Computed values

When the calcium silver silicide Ca₂AgSi₃ (space group Fmmm) is calculated with HSE06 + SOC, the undoped thermopower at 300 K with ∇T along a is -2 uV/K, the undoped thermopower at 600 K with ∇T along a is -6 uV/K, the undoped thermopower at 900 K with ∇T along a is -12 uV/K, the Seebeck coefficient S_b of the undoped material at 300 K is 6 uV/K, the Seebeck coefficient S_b of the undoped material at 600 K is 11 uV/K and the Seebeck coefficient S_b of the undoped material at 900 K is 16 uV/K.

We ran r2SCAN meta-GGA on L12 YPt₃ and found that its relative increase in electrical resistivity with temperature at 300 K is 0.35 % per K, its resistivity ρ at T = 77 K is 2.9 μΩ-cm, its electrical resistivity ρ at 300 K of a 8 nm wire oriented along the most favourable of the three axes is 26 μΩ-cm, its current-weighted average electron MFP ⟨ℓ⟩ at 300 K is 11 nm, its Drude momentum relaxation time at 300 K is 13 fs and its Wiedemann–Franz estimate of κ_e at T = 300 K is 51 W m-1 K-1.